Calculated properties

According to PET-OMAD-S (machine-learned potential), Li$_3$Pb (Fm-3m, cubic) (same cell size and shape as Li$_3$Ge) has a shear modulus (Hill average) of 23.02 GPa, a Young's modulus (Hill average) of 60.76 GPa, an elastic constant C11 of 68.02 GPa, an elastic constant C12 of 50.12 GPa, an elastic constant C44 of 42.43 GPa and a Poisson's ratio (Hill average) of 0.320.

At the DFT (PBE) level, C$_3$N$_3$Nb$_4$Zr$_2$ (P3m1, trigonal) (biaxially strained by +2.4% in the (10-10) plane, cell otherwise fixed) shows a density of states within about 0.4 eV of the Fermi level of 0.328 states/eV per atom, an energy relative to the unstrained cell of 25.40 meV/atom and a mean in-plane stress, positive in tension of 14.45 GPa.